crystal & space group & case & method & remark & result & experiment \\
\hline
EuCO3 & Pmmn, #59 & - & r2SCAN+rVV10 & - & density 6.27 g cm⁻³; ΔE vs. competing phases 71 meV/atom; cohesion energy 6.10 eV per atom & - \\
Sr4Co2Ti2O11 & I4/mmm, #139 & - & r²SCAN & - & mean atomic volume 12 Å^3/atom & - \\
Cs3Ag3C16Cl6 & Pm, #6 & - & r2SCAN+rVV10 & - & computed band-gap energy 0.2 eV & - \\
Rb8Pd3Sb8 & C2/m & - & PBEsol & - & density 4.85 g cm⁻³ & - \\
ThTiF8 & Pm, #6 & - & r2SCAN+rVV10 & - & heat of formation -4.0 eV per atom & - \\
Ca6GeBi2 & P-62m, #189 & - & r2SCAN+rVV10 & - & density 4.37 g cm⁻³; ΔE vs. competing phases 60 meV/atom; cohesion energy 3.30 eV per atom; Fermi-level density of states 0.54 per eV per atom & - \\
PbSiF6 & R-3m, #166 & - & r2SCAN+rVV10 & - & mean atomic volume 12 Å^3/atom & - \\
LaY2Ge6 & Immm & - & r²SCAN & - & magnetic moment 0.0 μB per atom & - \\
Mg2ZrI6 & P3m1 & - & HSE06 & - & computed band-gap energy 1.2 eV & - \\
KCd(NO2)3 & R3, #146 & - & HSE06 & - & computed band-gap energy 4.1 eV & - \\
CaNi2Si3 & P4mm, #99 & - & r²SCAN & - & density 4.51 g cm⁻³; cohesion energy 4.78 eV per atom; Fermi-level density of states 0.37 per eV per atom & - \\
ThURh6 & Fm-3m, #225 & - & PBE & - & density 13.41 g cm⁻³; ΔE vs. competing phases 5 meV/atom; cohesion energy 6.54 eV per atom; Fermi-level density of states 1.05 per eV per atom & - \\
TiMoBr2Cl4 & C2/m, #12 & - & r2SCAN+U+rVV10 & - & density 3.55 g cm⁻³; ΔE vs. competing phases 7 meV/atom & - \\
TlCuP2S6 & R3, #146 & - & r2SCAN+rVV10 & - & density 4.05 g cm⁻³; ΔE vs. competing phases 59 meV/atom; cohesion energy 3.51 eV per atom & - \\
kieserite (MgSO4·H2O) & - & - & r2SCAN+rVV10 & - & heat of formation -1.8 eV per atom & formation enthalpy = -380.4 kcal/mol for MgSO4(H2O) (298 K) \\
Cs2GaH4I & P4/nbm & - & HSE06 & - & computed lowest direct bandgap 5.33 eV & - \\
W2Ni6Be3 & I4/mmm & - & r²SCAN & - & density 10.78 g cm⁻³; ΔE vs. competing phases 61 meV/atom; cohesion energy 5.24 eV per atom; Fermi-level density of states 0.57 per eV per atom & - \\
CsLiCoS2 & P21/c & - & r²SCAN & - & magnetic moment 0.0 μB per atom & - \\
Ba2AuAs & Amm2 & - & r²SCAN & - & magnetic moment 0.0 μB per atom & - \\
Li6AsF3 & P-3, #147 & - & r²SCAN & - & density 2.44 g cm⁻³; ΔE vs. competing phases 120 meV/atom; cohesion energy 3.61 eV per atom & - \\
Ba2HfReO6 & P4/mmm & - & r²SCAN & - & mean atomic volume 14 Å^3/atom & - \\
LiCoO2 & P-1, #2 & - & r²SCAN & the magnetic order is undecided & magnetic moment 0.2 μB per atom & - \\
CsCl-type CsI & Pm-3m, #221 & - & DD-r2SCANH with spin-orbit coupling & - & computed band-gap energy 6.1 eV & band gap = 6.3 eV (B2 (CsCl-type)) \\
VO2 & Pca21, #29 & transition: Curie & r2SCAN linear response, Monte Carlo & - & Curie point from linear-response theory 402 K & - \\
CoTe2O5 & P-421m & - & r2SCAN+U & - & mean atomic volume 18 Å^3/atom & - \\
orthorhombic BiF3 & - & - & r2SCAN+D4 & - & computed lowest direct bandgap 5.51 eV & - \\
AgNiCrF6 & F-43m & - & r2SCAN+U & - & largest atomic magnetic moment 2.44 μB; magnetization 0.49 T; energy by which FM order is favored over the best competing order 13 meV per magnetic atom & - \\
NaAuF2 & P6222, #180 & - & HSE06 & - & computed lowest direct bandgap 2.74 eV; density 4.35 g cm⁻³; ΔE vs. competing phases 148 meV/atom & - \\
Mn3PtC & Pm-3m & - & r²SCAN & - & density 9.69 g cm⁻³; cohesion energy 4.94 eV per atom; Fermi-level density of states 0.38 per eV per atom & - \\
HgAl2Te4 & I-4 & - & HSEsol & - & magnetic moment 0.0 μB per atom & - \\
WFeB & Pnma, #62 & - & PBE & - & mean atomic volume 10 Å^3/atom & - \\
CsTl4I5 & Cmmm & - & HSE06 & - & computed lowest direct bandgap 3.13 eV & - \\